DFT results

When B12Ge2C (Cm, monoclinic) is calculated with PBEsol (remark: doubtful: the cell and its end members may not have kept one structure), the ΔH_mix relative to B4C (Cm) and B4Ge (Cm) is 10.02 meV/atom.